DFT results

HSE predicts that interstitial H in amorphous In-Ga-Zn oxide (In:Ga:Zn = 5:1:6) (162-atom sample no. 2, Fermi level at the conduction band minimum, against ½H2) (remark: a learned potential made the glass; the activation energy is too high, to judge by measurements) has a sum of the lowest formation energy and the long-range migration barrier, charge +1 of -0.18 eV.
HSE predicts that H interstitial in amorphous SnO$_2$ (realization no. 2 of the 156-atom cell, electron chemical potential at the CBM, atomic reference ½H$_2$) (remark: a learned potential made the glass; the activation energy is too high, to judge by measurements on In-Ga-Zn oxides) has a sum of the lowest formation energy and the long-range migration barrier, charge +1 of -0.34 eV.
r²SCAN predicts that an interstitial H atom in amorphous InGaSnZnO of composition In:Ga:Sn:Zn = 2:1:1:2 (realization no. 6 of the 145-atom cell, electron chemical potential at the CBM, atomic reference ½H$_2$) (remark: a learned potential made the glass; the activation energy is too high, to judge by measurements on In-Ga-Zn oxides) has a sum of the lowest formation energy and the long-range migration barrier, charge +1 of -0.11 eV.
r²SCAN gives hydrogen interstitial (H_i) in amorphous In-Si oxide with In:Si = 5:1 (realization no. 3 of the 155-atom cell, electron chemical potential at the CBM, atomic reference ½H$_2$) (remark: a learned potential made the glass; the activation energy is too high, to judge by measurements on In-Ga-Zn oxides) a sum of the lowest formation energy and the long-range migration barrier, charge +1 of 0.06 eV.